DFT results

HSE06 predicts that Mn on Al's site in wurtzite AlN in P63mc (charge -1, spin 5/2, about C3v symmetry, nucleus: N with 3 Al at 1.84 to 1.85 Å and 1 Mn at 2.06 Å, 2.06 Å from the atom with the most spin, mean of 3 alike) has an isotropic ¹⁴N hfcc of 0.73 MHz, a dipolar hyperfine coupling T of ¹⁴N (A∥ = A_iso + 2T) of 0.22 MHz, an e²Qq/h (¹⁴N) of 0.15 MHz, a η_Q of 0.81, a spin density integrated over the atom's Voronoi cell of 0.069 electrons and an atomic s spin population ρ_s (PAW sphere) of 0.001 electrons.